Simulation summary

| formula | symmetry | case | method | remark | result |
|---|---|---|---|---|---|
| HfO2 | Pca21 | C on O's site next to Mg on Hf's site, in its lowest form at each charge | hybrid DFT (HSE06) | not checked against measurements | lowest principal value of the defect elastic dipole, q = +2, Fermi energy at the valence-band maximum (expansion positive) -0.9 eV; median eigenvalue of P_ij for q = +2 and E_F = E_v (positive = lattice expansion) 6.9 eV; largest elastic dipole eigenvalue at charge +2, Fermi energy at the valence-band maximum (positive if the lattice expands) 12.3 eV |
| theta-Al2O3 | C2/m, monoclinic | V_O center, most stable geometry for each charge state | DFT (r2SCAN) | not checked against measurements | algebraically smallest eigenvalue of P_ij, the elastic dipole tensor, in the 0 charge state (positive if the crystal expands) -5.8 eV; intermediate eigenvalue of the elastic dipole tensor in charge state 0 (positive for lattice expansion) -1.2 eV; largest principal value of the elastic dipole tensor in charge state 0 (positive for lattice expansion) -0.4 eV |
| wurtzite GaN | P63mc | P on N's site next to P on N's site, in its lowest form at each charge | hybrid DFT (HSE06) | not checked against measurements | lowest principal value of the defect elastic dipole, q = +2, Fermi energy at the valence-band maximum (expansion positive) 17.6 eV; median eigenvalue of P_ij for q = +2 and E_F = E_v (positive = lattice expansion) 40.2 eV; largest elastic dipole eigenvalue at charge +2, Fermi energy at the valence-band maximum (positive if the lattice expands) 43.4 eV |
| AlN | - | N_i–H_i, most stable geometry for each charge state | DFT (r2SCAN) | not checked against measurements | lowest principal value of the defect elastic dipole, q = -2, Fermi energy at the valence-band maximum (expansion positive) 4.0 eV; median eigenvalue of P_ij for q = -2 and E_F = E_v (positive = lattice expansion) 25.0 eV; largest elastic dipole eigenvalue at charge -2, Fermi energy at the valence-band maximum (positive if the lattice expands) 25.1 eV |
| beta-Si3N4 | - | O_i–Al_Si, most stable geometry for each charge state | DFT (r2SCAN) | not checked against measurements | lowest principal value of the defect elastic dipole, q = -1, Fermi energy at the valence-band maximum (expansion positive) 5.3 eV; median eigenvalue of P_ij for q = -1 and E_F = E_v (positive = lattice expansion) 12.5 eV; largest elastic dipole eigenvalue at charge -1, Fermi energy at the valence-band maximum (positive if the lattice expands) 14.5 eV |
| 4H-SiC | P63mc | As on Si's site next to a vacancy of C, in its lowest form at each charge | hybrid DFT (HSE06) | not checked against measurements | lowest principal value of the defect elastic dipole, q = -1, Fermi energy at the valence-band maximum (expansion positive) -16.4 eV; median eigenvalue of P_ij for q = -1 and E_F = E_v (positive = lattice expansion) 7.7 eV; largest elastic dipole eigenvalue at charge -1, Fermi energy at the valence-band maximum (positive if the lattice expands) 13.1 eV |
| monoclinic ZrO2 | - | Ga_i center, at the energy minimum of the migration path | DFT (PBEsol) | a rival form or path lies close; not checked against measurements | lowest principal value of the defect elastic dipole, q = +1, Fermi energy at the valence-band maximum (expansion positive) 6.6 eV; median eigenvalue of P_ij for q = +1 and E_F = E_v (positive = lattice expansion) 14.9 eV; largest elastic dipole eigenvalue at charge +1, Fermi energy at the valence-band maximum (positive if the lattice expands) 18.1 eV |
| Si | - | H_i–Sb_Si, most stable geometry for each charge state | hybrid DFT (HSE06) | the pair may not be bound | lowest principal value of the defect elastic dipole, q = +2, Fermi energy at the valence-band maximum (expansion positive) 11.3 eV; median eigenvalue of P_ij for q = +2 and E_F = E_v (positive = lattice expansion) 11.5 eV; largest elastic dipole eigenvalue at charge +2, Fermi energy at the valence-band maximum (positive if the lattice expands) 15.6 eV |
| ZnO | - | Si_i center, at the energy minimum of the migration path | DFT (r2SCAN) | a rival form or path lies close; not checked against measurements | lowest principal value of the defect elastic dipole, q = +4, Fermi energy at the valence-band maximum (expansion positive) 15.8 eV; median eigenvalue of P_ij for q = +4 and E_F = E_v (positive = lattice expansion) 20.6 eV; largest elastic dipole eigenvalue at charge +4, Fermi energy at the valence-band maximum (positive if the lattice expands) 23.0 eV |
| β-Ga2O3 | C2/m, monoclinic | Li_i–N_O, most stable geometry for each charge state | DD-r2SCAN | not checked against measurements | algebraically smallest eigenvalue of P_ij, the elastic dipole tensor, in the 0 charge state (positive if the crystal expands) 4.0 eV; intermediate eigenvalue of the elastic dipole tensor in charge state 0 (positive for lattice expansion) 8.6 eV; largest principal value of the elastic dipole tensor in charge state 0 (positive for lattice expansion) 16.7 eV |